Task: estimate the rev-vdW-DF2 result for substitutional Ni on the Ta site 3.7 Å below the N-terminated ε-TaN(10-11) surface.
Answer: height of Ni relative to the top atomic plane of the clean surface -3.32 Å, off-site displacement of Ni 0.67 Å, nearest Ni–N separation 1.99 Å, nearest Ni–Ta separation 2.68 Å, net charge on nickel (Bader partitioning) 0.47 e and max. host atom displacement 0.24 Å